Computed values

Bi(0001)/Pb-terminated PbTiO<sub>3</sub>(100) (tetragonal perovskite structure)
functional: r2SCAN+rVV10
remark: this method failed a lab check: a work of adhesion's change between two substrates
interface separation energy: 0.29 J/m2
work of adhesion (capped at twice the metal surface energy): 0.29 J/m2
contact angle θ: 94 degrees

monoclinic In<sub>2</sub>Si<sub>2</sub>O<sub>7</sub>(010) on a cubic PbS(111) substrate
functional: r2SCAN+rVV10 with HSE06 band edges
VBO (In<sub>2</sub>Si<sub>2</sub>O<sub>7</sub> − PbS): -3.25 eV

Pnma HfSi(110) on P63/mmc MoTe2(0001)
functional: r2SCAN+rVV10
remark: this method failed a lab check: work of separation
work of separation per unit area: 0.68 J/m2

Mg in place of Ga at the interface of Pt(311) on GaN(10-10), 2.02×10¹⁴ per cm²
functional: HSE06
remark: an idealized interface; the same calculation in r2SCAN failed its lab check on Si and Ge
n-SBH shift relative to the undoped interface: 0.39 eV